{"compound": "Rb₃U₂ZrSe₆", "space_group": "C2/m", "method": "r²SCAN+rVV10", "sizes of spin moments (with spin-orbit coupling, U) [μB]": 2.45, "sizes of spin moments (with spin-orbit coupling, Zr) [μB]": 0.54}
{"compound": "KSrOsO₄", "space_group": "I4mm", "method": "r2SCAN meta-GGA", "sizes of spin moments (with spin-orbit coupling, Os) [μB]": 1.07}
{"compound": "Fr₂NaEuCl₆", "space_group": "Fm-3m", "method": "r²SCAN+rVV10", "sizes of spin moments (with spin-orbit coupling, Eu) [μB]": 6.08, "net spin moment (with spin-orbit coupling) [μB per formula unit]": 5.98}
{"compound": "OsBr₄", "space_group": "Pbca", "method": "r²SCAN+rVV10", "sizes of spin moments (with spin-orbit coupling, Os) [μB]": 0.96}
{"compound": "Ag₂Cr₃TaS₈", "space_group": "P1", "method": "r2SCAN meta-GGA", "sizes of spin moments (with spin-orbit coupling, Cr) [μB]": 2.69}
{"compound": "Na₂CaUCl₈", "space_group": "P2/m", "method": "r²SCAN+U", "sizes of spin moments (with spin-orbit coupling, U) [μB]": 1.76, "net spin moment (with spin-orbit coupling) [μB per formula unit]": 1.89}
{"compound": "CaFePoO6", "space_group": "P-31c", "method": "r²SCAN+U", "sizes of spin moments (with spin-orbit coupling, Fe) [μB]": 3.35, "net spin moment (with spin-orbit coupling) [μB per formula unit]": 4.00}
{"compound": "TlCoGaO₄", "space_group": "Imma", "method": "r²SCAN+U", "sizes of spin moments (with spin-orbit coupling, Co) [μB]": 2.63}